Calculated properties

| Formula | System | Functional | Remark | QCC C_Q for In-115 [MHz] | ηQ |
|---|---|---|---|---|---|
| amorphous ternary oxide containing indium and zinc in a mole ratio of 5 to 1 | In atom (neighbours O at 2.07, 2.10, 2.12, 2.14 and 2.19 Å; nearest metal In at 3.14 Å; 2.56 Å from the defect) at interstitial H (charge +1; as a hydroxyl; nearest metals Zn at 2.5 Å, In at 2.6 Å, In at 2.6 Å, In at 3.0 Å and Zn at 3.2 Å) | DFT-r2SCAN | such values missed their lab check, which had only other elements; a learned potential made the glass | -219 | 0.32 |
| amorphous In-Ga oxide (In:Ga = 2:1) | In atom (with a share of the trapped electrons; neighbours O at 2.12, 2.21, 2.26, 2.31 and 2.48 Å; nearest metal Ga at 2.77 Å; 2.0 Å from the defect) at an O vacancy (charge 0; the missing O was bonded to 2 In and 1 Ga; nearest metals Ga at 1.6 Å, In at 2.0 Å, In at 2.6 Å, In at 3.1 Å and In at 3.4 Å) | HSE06 on r2SCAN geometries | such values missed their lab check, which had only other elements; a learned potential made the glass; the sign means little, as η is near 1 | -66 | 0.94 |